AuN5O14(010) (P2_1/c, no. 14) by r2SCAN+rVV10 => specific surface energy 0.22 J/m^2